r2SCAN gives Na2SnSeTe [No. 11] a volume of 32.5 Å³ per atom. HSE06 gives MgGa6Al [No. 123] (remark: without LO-TO splitting) a highest zone-center phonon of 227 cm⁻¹. OFR2 predicts that IrCo3Ag3Cu [P-4m2] has a density of states within about 0.2 eV of the Fermi level of 0.955 states/eV per atom, a spin polarisation near the Fermi level of -66.54 % and a largest spin moment on one atom of 1.929 μB. r2SCAN gives ScBiS3 [R3c] (+2% biaxial strain in the (0001) plane, other dimensions held) an energy relative to the unstrained cell of 8.105 meV/atom and a mean in-plane stress, positive in tension of 2.638 GPa. r2SCAN predicts that ordered In0.5Al0.5Sb [No. 160] has an electron effective mass of 0.06 electron masses. PBEsol predicts that La4PtZn2Pd [Pmm2] has a formation energy of -0.58 eV per atom. PET-OMat-S (machine-learned potential) gives PbSn2HgTe4 [No. 74] (Imma-type order, 46% pairs of dissimilar atoms) a volume of 32.6 Å³ per atom. PBEsol gives rhodochrosite (MnCO3) [No. 167] an electron effective mass of 1.42 electron masses. LDA predicts that ordered Rb0.5Cs2.5As [No. 156] has a density of states within about 0.2 eV of the Fermi level of 0.405 states/eV per atom. PBEsol gives C10H8As3O6Nb [No. 5] (remark: doubtful) a hole mass (harmonic mean over directions) of 4.919 m_e. PBEsol predicts that CuCo4 [I4/m] has a formation energy of 0.09 eV per atom. PET-MAD-S 1.6 (machine-learned potential) predicts that Ca3Re2O7 [No. 139] has a lowest optical phonon at the zone centre (negative if imaginary) of -108.6 cm⁻¹.